DFT results

Compound; Symmetry; Case; Method; Remark; Result
CuAu-I ordered In0.5Ga0.5As; -; -; vdW-DF-cx; -; atomic volume 25.5 Å^3/atom
strontium titanium tin sulfide (SrTi2SnS6); P4/mmm; at 2 GPa; MS2; -; density of states N(E) averaged over approximately EF ± 0.2 eV 0.205 states/eV per atom
ordered PbHf0.5Zr0.5O3; R3m; -; PBE; -; "Voigt–Reuss–Hill shear modulus 56.53 GPa; Hill-averaged Young's modulus 147.2 GPa; second-order elastic constant C11 228.6 GPa; second-order elastic constant C12 95.36 GPa; second-order elastic constant C13 74.58 GPa"
MgCdCo2O4; P3m1; -; PET-OMat-S (machine-learned potential); not the ground state; bulk modulus 108 GPa
Ta5Hf3C8; R-3m; -; MACE-MPA-0 (machine-learned potential); -; formation enthalpy -0.84 eV per atom
MgTe3; P-421m; -; PET-MAD-S 1.6 (machine-learned potential); without LO-TO splitting; maximum zone-center phonon frequency (no LO-TO splitting) 238 cm^-1
GeSSe; Pc; -; r²SCAN; -; calculated VBM–CBM gap 1.74 eV
cubic perovskite SrNbO3; Pm-3m; -2% uniaxial strain along [001]; PET-OMAD-S (machine-learned potential); -; "E(ε) − E(0) 5.624 meV per atom; uniaxial stress (tension positive) -7.244 GPa"
HfTeF2; P4/mmm; +1% biaxial strain in the (001) plane; PBEsol; -; "a 4.145 angstrom; c-axis length 5.467 angstrom; density ρ 6.082 g/cm^3; average nearest-neighbor distance 2.238 angstrom; minimum first-shell coordination distance d_min of Hf 2.073 angstrom; distance from hafnium to the furthest atom in its first coordination sphere 2.073 angstrom"
calcium tin titanium oxide (CaSnTi2O6); Amm2; -; MACE-MPA-0 (machine-learned potential); -; lowest ω_opt(Γ) (< 0 if imaginary) 101.1 cm^-1
palladium ruthenium nickel germanide (Pd2RuNiGe2); P-6m2; at 7.5 GPa; PET-OMat-S (machine-learned potential); -; atomic volume 13.7 Å^3/atom
Gd-Pd-Pb compound Gd2Pd2Pb; P4/mbm; -; LDA (VWN); -; "density of states N(E) averaged over approximately EF ± 0.2 eV 0.640 states/eV per atom; spin polarisation near the Fermi level -1.92 %; largest atomic spin magnetic moment 6.926 μB"
Pt3Cu; Pmmm; -; PBE; -; distance from copper to the furthest atom in its first coordination sphere 2.766 angstrom
vanadium platinum sulfide (VPtS4); P2/m; at 6 GPa; PET-OMat-S (machine-learned potential); -; atomic volume 16.9 Å^3/atom
La3Sn; Pm-3m; -; PBE; -; lowest ω_opt(Γ) (< 0 if imaginary) 72.47 cm^-1
lanthanum zirconium oxide (La2Zr2O7); Fd-3m; -; LDA; -; calculated minimum direct energy gap 3.836 eV